First-principles data

HSE gives a complex of substitutional P on the Si site and a missing Si atom in zinc-blende Si0.5Ge0.5 (F-43m) (ordered alloy, total magnetic moment 2 μB for q = -1 and 1 μB for q = -2) (remark: the same atoms are lower as another defect; the spin is unsure; such values missed their lab check) an emission width at 0 K (electron capture at charge -1) of 0.09 eV and an emission width at 0 K (hole capture at charge -2) of 0.11 eV. r²SCAN on r²SCAN+rVV10 geometries predicts that an F atom (in C4F5; bonded to C; one of 4 alike) of reacted hexafluorobutadiene (split into C4F5 (on Hf and O) and F (on Hf)) on monoclinic HfO2(001) after fluorination, with 7.6 F atoms/nm² in bridge sites (coverage 0.95 × 10¹⁴ cm⁻²) (remark: one of several forms of this termination; the surface is metastable, as it has a lower form; other products may be lower) has a Bader charge of F (ground state) of -0.65 e, a Bader charge of F (with the core hole, counting its charge) of 0.07 e, an adsorbate's gain of Bader electrons with the core hole (which overstates the charge transfer) of 0.21 and a range of the initial-state F 1s shifts over the like atoms (highest less lowest) of 0.21 eV. GGA-PBEsol predicts that the band of the antisymmetric N-C stretch of CH3 bonded to N (the higher in wavenumber of 2 such; 2 modes per cell) at the reacting site after the step Ti(NMe2)4 → Ti(NMe2)3* + NMe2* on Ru(0001) with 0.25 ML of O in hcp hollows, (2×2) (1.0 nm² surface cell) (remark: not checked against measurements; the product may have lower forms) has an infrared intensity (per cell, field normal to the surface) of 16 km/mol. LAK ΔSCF on r²SCAN geometries gives a Ga atom (with a share of the trapped electrons; neighbours O at 1.82, 1.95 and 2.02 Å; nearest metal Ga at 2.49 Å; 2.31 Å from the defect) at an O vacancy holding one H (charge -1; as H on metal; the missing O was bonded to 2 In and 2 Ga; nearest metals In at 1.9 Å, Ga at 2.1 Å, In at 2.2 Å, Ga at 2.3 Å and Ga at 3.4 Å) in non-crystalline In-Ga oxide of metal composition In:Ga = 2:1 (remark: not checked against measurements; a learned potential made the glass; it may ionize in a larger cell; metals trap two of the electrons, and in HSE06 such forms are almost never as stable as charge +1; includes a lasting rearrangement of the glass; without the cell's charged background, about 0.2 eV higher per unit of positive charge) a core-level Ga 2p binding-energy shift (relative to its element's mean in the defect-free film) of -0.57 eV. ωB97M-V//ωB97X-D3(BJ) predicts that the reactant complex of the gas-phase oxidative addition Ir(MeCp) + HBr → IrH(MeCp)Br (triplet multiplicity) (remark: not checked against measurements; strong spin-orbit coupling is left out) has an enthalpy at 298 K relative to the separated reactants of -95.7 kJ/mol. HSE06+rVV10 on r²SCAN+rVV10 geometries gives one Sr atom on a free-standing pristine HfS2 monolayer with the octahedral 1T structure (remark: not checked against measurements; may not be converged; assumes that the spin changes freely) a barrier to pass through the sheet from where it lands of 6.19 eV. CCSD(T)//ωB97X-D3(BJ) gives the gas-phase dissociation MoFCl5 → MoFCl4 + Cl (remark: not checked against measurements; some of this molecule's thresholds have a large triples correction) a bond dissociation energy at 0 K of 1.33 eV. DD-RSH-CAM predicts that substitutional Ba on the Zn site in zinc-blende ZnSe (remark: a charge may not be stable) has a transition level above valence band (+2/+1) of 0.46 eV, a transition level below conduction band (+2/+1) of 2.63 eV, a transition level above valence band (+1/0) of 0.51 eV and a transition level below conduction band (+1/0) of 2.57 eV. r²SCAN predicts that an added Ge atom in a-TiO2 (charge +2 e, most stable site in each amorphous cell, cell-averaged) (remark: this method missed its lab check; a learned potential made the glass) has a distance from Ge to its nearest atom of 1.89 Å. r²SCAN predicts that hafnium-doped P6₃mc GaN with 1.39% substitution on the gallium sublattice (6.1×10²⁰ dopant atoms/cm³) (neutral dopants arranged periodically, fixed undoped r2SCAN cell, without spin-orbit interaction) (remark: not checked against measurements) has a Fermi level above the conduction band edge (undoped host with as many electrons in jellium) of 0.970 eV. r²SCAN gives a Ga atom (neighbours O at 1.81, 1.84, 1.85 and 1.87 Å; nearest metal Ga at 3.02 Å; 3.94 Å from the defect) at an O vacancy (charge +2; the missing O was bonded to 3 Ga; nearest metals Ga at 2.4 Å, Ga at 2.5 Å, Ga at 2.7 Å, Ga at 3.1 Å and Ga at 3.7 Å) in glassy Ga2O3 (remark: such values missed their lab check; a learned potential made the glass; includes a lasting rearrangement of the glass) a quadrupole coupling C_Q of ⁷¹Ga of 10.2 MHz and a field-gradient asymmetry η of 0.86. rev-vdW-DF2 gives NiCl2* + H* → NiCl* + HCl* on Al-terminated Ni2Al3(10-11) (remark: this method missed its lab check; the saddle is only one stage's, and another may be higher; DFT didn't follow the whole path) an activation barrier from the separately adsorbed reactants of 2.09 eV. RPBE on r²SCAN geometries gives platinum in place of an tungsten atom in amorphous W36Si14N50 (site average) (remark: not checked against measurements; a learned potential made the glass; only 1 site gave a value; sites were chosen for an easy hop of the host's atom) a binding energy to a neighbouring W vacancy (positive if they attract) of 0.61 eV. r²SCAN ΔSCF on r²SCAN+rVV10 geometries gives an N atom (in C6H18N3Ti; bonded to 2 C and Ti) of the adsorbed product of the step O-H* + Ti(NMe2)4 → O-Ti(NMe2)3* + HNMe2 on hydroxylated bixbyite Y2O3(111) surface with 3.1 bridging OH groups per nm² (coverage 0.52 × 10¹⁴ cm⁻²) (remark: not checked against measurements; the product may have lower forms) a core-level N 1s binding-energy shift (relative to N bonded to 2 C and Ti in gaseous Ti(NMe2)4) of -0.45 eV, an initial-state part of the N 1s shift (relative to N bonded to 2 C and Ti in gaseous Ti(NMe2)4) of 0.22 eV and a final-state (screening) part of the N 1s shift (relative to N bonded to 2 C and Ti in gaseous Ti(NMe2)4) of -0.67 eV. ωB97M-V//ωB97X-D3(BJ) predicts that the gas-phase dissociative electron attachment e⁻ + CrO2(OH)(OiPr) → CrO2(OiPr)⁻ + OH (remark: not checked against measurements; the double hybrid and the other functionals disagree) has a thermochemical threshold energy at 0 K of 0.52 eV. r²SCAN gives substitutional Si on the Ge site in α-quartz germanium dioxide (P3121) (charge 0, C2 symmetry, local vibrational mode: the 2nd highest of 10) (remark: its lab check passed, but had no case like this; may lie within the host's longitudinal optical band) a harmonic wavenumber of 1019 cm-1 and a harmonic wavenumber (³⁰Si in place of ²⁸Si at the defect's Si) of 1012 cm-1. HSE predicts that an interstitial Rh atom in alpha-alumina (charge +1, spin 1, about S6 symmetry, nucleus: Al with 6 O at 1.83 to 2.06 Å, 2.84 Å from the atom with the most spin, mean of 6 alike) (remark: the isotropic part lacks core polarization) has an isotropic ²⁷Al hyperfine coupling a of -1.59 MHz and an axial ²⁷Al hyperfine coupling b (A∥ = a + 2b) of 0.67 MHz. r²SCAN+rVV10 on r²SCAN geometries predicts that cleavage fracture on (100) planes in disilicon dinitride oxide (Cmc21) (sinoite structure, axes c < b < a, cut through an atomic plane whose atoms are shared between the two sides, O-terminated on both) (remark: not checked against measurements; may depend on the slab's thickness; the clean faces are a reconstruction, which may need heat to form; the slab may have begun to change phase, so it may depend on the thickness) has a relaxed work of separation (both faces together, in the 1×1 cell) of 4.79 J/m². GGA-PBEsol predicts that Cu diffusion along the coincidence interface of Rh(111) with N-terminated TiN(111) (matched at 16:13 surface cells, rotated by 13.9°, TiN strained by -0.4% and -0.4%) (remark: the same calculation in r2SCAN missed its lab check; an idealized interface) has a segregation energy from its most stable site in bulk Rh (negative if bound) of -0.48 eV. DD-RSH-CAM gives substitutional vanadium on the Si site in silicon carbodiimide nitride (Aea2) (remark: the carriers may be the host's own; a charge may not be stable; this method missed its lab check) a lowest stable charge of -2 e. r²SCAN ΔSCF on r²SCAN+rVV10 geometries predicts that a Cl atom (bonded to 2 Zr of the surface) of the adsorbed product of the step TiCl3* → TiCl2* + Cl* (earlier: TiCl4 dissociates at its bond to Cl) on pristine monoclinic ZrO2(-111) (coverage 0.75 × 10¹⁴ cm⁻²) (remark: not checked against measurements; the product may have lower forms) has a core-level Cl 2p3/2 binding-energy shift (relative to Cl bonded to Ti in gaseous TiCl4) of -2.84 eV, an initial-state part of the Cl 2p3/2 shift (relative to Cl bonded to Ti in gaseous TiCl4) of -1.67 eV and a final-state (screening) part of the Cl 2p3/2 shift (relative to Cl bonded to Ti in gaseous TiCl4) of -1.17 eV. GGA-PBEsol predicts that Ga substituting for Ag at the Σ9 (221)[1-10] symmetric tilt grain boundary in fcc Ag (GB coverage: 1 Ga/(0.51 nm²), loading: tension along the GB normal, T: 0 K, lateral lattice: fixed, bicrystal: 80 sites, min. width: 5.8 Å, GB spacing: 14 Å) (remark: not checked against measurements; a rearranged structure's, as it gave way in part first, so it may depend much on the loading steps; usually a few % past an instability) has an ideal tensile strength (the highest normal stress) of 9.1 GPa. r²SCAN on r²SCAN+rVV10 geometries gives a free-standing HfO2 slab (parent phase: monoclinic P21/c, orientation: (111), cation layers: 6) (no adsorbates, 1 Si_Hf per 49 Å² supercell, dopants in the outermost cation plane) (remark: not checked against measurements) a solution energy (taking up α-cristobalite and giving off monoclinic HfO2) of 0.494 eV per Si and a change on doping in the vacuum-level step (face near the dopants minus far face) of 0.33 eV. HSE06 on r²SCAN geometries predicts that an O atom (bonded to 1 Ga and 2 Zn; 3.19 Å from the defect) at an O vacancy (charge 0; the missing O was bonded to 2 In and 2 Zn; nearest metals In at 1.5 Å, Zn at 1.8 Å, Zn at 2.2 Å, Ga at 3.0 Å and In at 3.1 Å) in amorphous In-Ga-Zn oxide (In:Ga:Zn = 1:1:4) (remark: such values missed their lab check; a learned potential made the glass) has a quadrupole coupling C_Q of ¹⁷O of 4.21 MHz.